Simulation summary

formula; method; closest N(ads)–Ru(surf) contact [Å]; intramolecular N–N bond length of the adsorbed species [Å]; N–H bond length in the adsorbate [Å]
adsorbed NH₂N on Ru(0001); rev-vdW-DF2; 2.00; 1.41; 1.03